Sc6Te3S2 (#5) was studied in PET-OMat-S (machine-learned potential), where its volume equals 23.6 Å³ per atom.

In4Au8Zr5Hf3 (#38) was studied in hybrid DFT (HSE06), where its volume equals 20.1 Å³ per atom.

Within DFT (PBEsol), Co6CrMn2Ge3 (#12) is found to have a volume of 11.5 Å³ per atom.

ordered InP0.2As0.8 (#139) was studied in DFT (r2SCAN), where its volume equals 22.5 Å³ per atom.

Ti3Ni2AgAl15 (Cm) was studied in HSEsol, where its volume equals 15.4 Å³ per atom.

Within DFT (PBEsol), Ti3Ta2NbGeSi2 (Amm2) is found to have a volume of 15.6 Å³ per atom.

Within rev-vdW-DF2, SnPb5Se6 (#38) is found to have a volume of 28.4 Å³ per atom.

Within PET-OMat-S (machine-learned potential), HfY2P3 (#12) is found to have a volume of 20.9 Å³ per atom.

PtPd2Ge2 (#36) was studied in DFT (PBEsol), where its volume equals 15.5 Å³ per atom.

Sn8Au4PdNi (#12) was studied in DFT (PBEsol), where its volume equals 22.1 Å³ per atom.

Al4Ta7ZrC4 (#8) was studied in DFT (r2SCAN), where its volume equals 14.6 Å³ per atom.

V2Ta3C5 (#12) was studied in DFT (r2SCAN), where its volume equals 10.4 Å³ per atom.

Within DFT (r2SCAN), CsRh2As2 (I4/mmm) is found to have a volume of 24.0 Å³ per atom.

Au4Cr (#87) was studied in DFT (PBEsol), where its volume equals 16.4 Å³ per atom.

Within PET-OMAD-S+D3(BJ) (machine-learned potential), Ga2Zn3MgP2N8 (#1) is found to have a volume of 10.5 Å³ per atom.

Within PET-OMat-S (machine-learned potential), CdPbSe2 (#186) is found to have a volume of 31.6 Å³ per atom.

ScPoBr (Pmmn) was studied in rVV10, where its volume equals 32.2 Å³ per atom.

Within DFT (PBEsol), Hf2CSi (#194) is found to have a volume of 15.1 Å³ per atom.

Within DFT (PBEsol), tetragonal AuCsBr3 perovskite (#139) is found to have a volume of 33.0 Å³ per atom.

Within PET-OMat-S+D3(BJ) (machine-learned potential), MgCd4SeTe4 (#1) is found to have a volume of 33.0 Å³ per atom.

Within MACE-MPA-0+D3(BJ) (machine-learned potential), ordered Mg0.5Cd0.5Te (#26) is found to have a volume of 34.3 Å³ per atom.

ZnCa3N (#221) was studied in HSE12s, where its volume equals 23.5 Å³ per atom.

AuBaO2 (#12) was studied in MACE-MPA-0 (machine-learned potential), where its volume equals 23.9 Å³ per atom.

AgYTe2 (#113) was studied in DFT (r2SCAN), where its volume equals 29.9 Å³ per atom.